Calculated properties

Task: estimate the rev-vdW-DF2 result for the band of the antisymmetric Si-H stretch of SiH3 bonded to Sn (one mode per cell) at the reacting site after the step SiH4(g) → SiH3* + H* (at the two atoms of one dimer (bare Si and bare Sn)) on bare Si(001)-2×1 (2.4 nm² cell) (remark: not checked against measurements; the product may have lower forms).
Answer: absolute IR intensity A per cell (E-field perpendicular to the surface) 0.1 km/mol